DFT results

compound  symmetry  system  experiment  theory  remark  result
HfI4 adsorbed on TiN(111) terminated by a complete O layer on the sites of the next N layer  -  molecular adsorption, coverage 1.08 nm⁻²  -  r2SCAN+rVV10  an idealized termination; at best metastable, as a reacted form is lower in r2SCAN+rVV10; a bond of the surface opens  net Bader charge of the adsorbate 0.18 e; adsorbate-induced work-function shift, Δφ -0.44 eV
amorphous SiO2  -  reaction Si-O + HF → Si-F + H-O of one molecule with one Si-O bond, at one 1.65 Å bond picked for a low product, with the attacked Si bonded to 4 O, and the leaving O to 2 Si at an angle of 157° to the bond  -  r2SCAN+rVV10  barely checked against measurements; a learned potential made the glass; probably about 0.2 eV too low, to judge by coupled cluster on molecules  ETS (vs. free gas + empty glass) 0.58 eV; activation energy Ea from the lowest-energy pre-reaction state at the bond 0.87 eV
beta-Ga2O3  C2/m  Hg on Ga's site, on the Ga site with 6 O neighbours at a mean 2.00 Å, net spin 2 μB at charge +1 and 1 μB at charge 0  -  DD-r2SCAN + one-dimensional multiphonon theory with HSE06 coupling  the host also self-traps holes; depends on where the coupling is taken; such values missed their lab check badly, and real capture can be far faster  hole-capture cross section of the 0 charge state at 300 K, direct multiphonon process 2.1e-17 cm²
amorphous mixed oxide of indium, gallium and zinc in the atomic proportions 10:1:1  -  O atom (bonded to 4 In; 2.96 Å from the defect) at interstitial H (charge +1; as a hydroxyl; nearest metals In at 2.6 Å, In at 2.7 Å, In at 2.7 Å, Ga at 2.9 Å and In at 3.0 Å)  -  HSE06 on r2SCAN geometries  such values missed their lab check; a learned potential made the glass  ¹⁷O NMR quadrupolar coupling parameter C_Q 1.73 MHz
SnH3 + NiPr2 dissociation channel of the isolated SnH3(NiPr2) molecule  -  -  -  ωB97M-V//ωB97X-D3(BJ)  not checked against measurements  bond dissociation energy D_0 2.50 eV
removal of one fluorine atom from an isolated ZnFBr molecule to leave ZnBr  -  -  -  PBE0-D3(BJ)//ωB97X-D3(BJ)  not checked against measurements  bond dissociation energy D_0 4.95 eV
3C-SiC  No. 216  Fe interstitial, q = +2  -  r2SCAN  -  d(Fe–Si) for the 4 closest Si atoms 2.09 Å; stretching force constant between iron and each of its 4 nearest silicon atoms 14.3 eV/Å²; d(Fe–C) for the 6 closest C atoms 2.16 Å; stretching force constant between iron and each of its 6 nearest carbon atoms 4.8 eV/Å²
gaseous TiHCl2  -  name: dichlorohydridotitanium  -  ωB97M-V without VV10//ωB97X-D3(BJ)  -  dipole moment 0.29 D
gas-phase DI channel e⁻ + SeOF4 → 2e⁻ + SeOF3⁺ + F  -  -  -  r2SCAN-D4//ωB97X-D3(BJ)  not checked against measurements  thermochemical threshold at 0 K 13.36 eV
zinc-blende Ge0.5Si0.5  No. 216  Se-for-Ge substitution, ordered cell, defect charge +2, defect density 1e20 cm⁻³, scattering by free carriers not included  -  PBEsol (partly with r2SCAN force constants) + T-matrix and Boltzmann transport  the same calculation in r2SCAN missed its lab check on dopants that give free carriers; from a small supercell, whose images affect the defect strongly; the real, disordered material conducts heat much less well  mode-averaged phonon-defect scattering rate at 0.5 THz with only the interatomic force constants (IFCs) perturbed 0.0051 ns⁻¹; mode-averaged phonon-defect scattering rate at 1 THz with only the interatomic force constants (IFCs) perturbed 0.084 ns⁻¹; mode-averaged phonon-defect scattering rate at 1.5 THz with only the interatomic force constants (IFCs) perturbed 0.45 ns⁻¹; mode-averaged phonon-defect scattering rate at 2 THz with only the interatomic force constants (IFCs) perturbed 2.0 ns⁻¹; mode-averaged phonon-defect scattering rate at 3 THz with only the interatomic force constants (IFCs) perturbed 28 ns⁻¹; mode-averaged phonon-defect scattering rate at 4 THz with only the interatomic force constants (IFCs) perturbed 10 ns⁻¹
anatase TiO2 (101) (bulk I41/amd, free-standing slab, 6 cation layers)  -  before adsorption  -  PBEsol in Quantum ESPRESSO on r2SCAN+rVV10 geometries  not checked against measurements  E_surf (mean of both faces) 0.62 J/m2
4H-SiC (P63mc) with P on 0.781% of the C sites (3.8×10²⁰ cm⁻³)  -  periodic array of neutral dopants, site beside 4 Si (quasi-cubic), at the undoped r2SCAN lattice, site symmetry 3m, no spin-orbit coupling  -  LAK on r2SCAN geometries  not checked against measurements; another form is close in energy, and other methods may prefer it  energy of the lowest split conduction-band-edge level in the doped crystal relative to the undoped edge -0.134 eV; spectral weight (split conduction band edge, lowest level) 22 %; shift with doping of the next-to-lowest level of the split conduction band minimum (CBM) -0.026 eV; spectral weight of the second-lowest CBM-derived level 66 %; doping-induced shift of the third-lowest sublevel of the split conduction band edge 0.063 eV; spectral weight of the third-lowest level into which the conduction band edge splits 10 %
splitting of surface-bound SiCl4 into adsorbed SiCl3 and one chlorine adatom on the silicon-terminated (111) face of C54-structure TiSi2 precovered with 8.8 extra silicon atoms per square nanometer  -  lateral cell area: 1.36 nm²  -  rev-vdW-DF2  not checked against measurements  ΔEr (each adsorbed species calculated separately) -0.62 eV
elementary step CH2CHCH* + * → CHCHCH* + H* on Ni(111)  -  -  -  optB88-vdW//rev-vdW-DF2  the same calculation in rev-vdW-DF2 missed its lab check  forward barrier Ea,fwd, referenced to the adsorbed reactant 0.49 eV
amorphous InGaZnO4  -  O atom (of a hydroxyl; neighbours Zn at 1.94 Å (which has 4 O), Ga at 1.94 Å (5 O); H at 0.994 Å; 0.99 Å from the defect) at interstitial H (charge -1; as a hydroxyl; nearest metals Zn at 2.4 Å, Ga at 2.5 Å, Ga at 2.7 Å, Zn at 2.9 Å and Zn at 2.9 Å)  -  LAK on r2SCAN geometries  such values missed their lab check; a learned potential made the glass; it may ionize in a larger cell; metals trap two of the electrons, and in HSE06 such forms are almost never as stable as charge +1  ¹⁷O NMR quadrupolar coupling parameter C_Q 5.49 MHz; EFG asymmetry parameter η 0.83
atomic F adsorbed on fluorinated monoclinic HfO2(001), with 7.6 bridging F per nm²  -  adsorbate surface density 0.95 × 10¹⁸ m⁻²  -  r2SCAN+rVV10  not checked against measurements; one of several forms of this termination; the surface is metastable, as it has a lower form  ΔE_ads (negative means binding) -2.31 eV; E_ads (vs. ½ F2) -1.45 eV
the gas-phase dissociative electron attachment e⁻ + BMe2(NEtMe) → BMe(NEtMe) + CH3⁻  -  -  -  CCSD(T)//ωB97X-D3(BJ)  not checked against measurements  thermochemical threshold at 0 K 4.27 eV
O-deficient, Fe-doped monoclinic Hf0.5Zr0.5O2 (P21/c), 18.8% of cation sites holding Fe and 4.69% of O sites empty for charge neutrality  -  zero stress, one Hf13Zr13Fe6O61 special quasirandom structure (SQS)  -  LDA  not checked against measurements; an electronic state is unsure  theoretical energy gap (counting any defect levels) 0.12 eV
bare Ir(111) surface  -  C atom (bonded to H, 2 C and Pt) of intact adsorbed Pt(MeCp)Me3, adsorbed at a surface density of 0.98 × 10¹⁴ per cm²  -  PBEsol ΔSCF on r2SCAN+rVV10 geometries  its lab check passed, but had no case like this  C 1s binding energy (referenced to the Fermi level, calibrated to one measured line) 284.09 eV
PdBe5  No. 216  -  a = 5.982 Å (C15b, disordered)  r2SCAN  -  a-axis lattice constant 5.976 Å
Al–Cl bond cleavage in adsorbed Al(N(CH3)2)Cl to give adsorbed Al(N(CH3)2) and Cl on Al/Ni-terminated NiAl(110)  -  -  -  r2SCAN+rVV10//rev-vdW-DF2  this method puts whole depositions too far uphill  ΔEr (each adsorbed species calculated separately) 0.92 eV
O-vacancy defect near the interface between Si2N2O and Si(001)  -  distance to interface 2 = 2.8 Å, in a-Si2N2O, Si coordination number 2  -  r2SCAN  one site in one model; the same calculation in HSE06 missed its lab check  effective correlation energy U (negative for negative-U behavior), charge state +1 -0.81 eV
Cu  No. 225  cleavage along a (111) plane doped with Pd at Cu sites, Γ_Pd = 4.52 nm⁻² (1 per 4 primitive 2D cells), cell charge q = 0, cut between atomic planes spaced by 2.06 Å, post-cleavage state with Pd on the geometry-optimized surface  -  r2SCAN  -  workfunction (of the face with Pd) 4.87 eV
hydrogenated amorphous SiC with 42 atomic percent hydrogen (simulated as Si40C44H60)  -  reaction Si-CH3 + H2 → Si-H + CH4 of one molecule with one Si-CH3 bond, mean of representative bonds, n = 3  -  rev-vdW-DF2 on r2SCAN+rVV10 geometries  the same calculation in r2SCAN+rVV10 missed its lab check on reaction energies; the glass is a bond-switching model  E(reacted glass) + E(gas-phase by-product) − E(pristine glass) − E(gas-phase reactant) -0.18 eV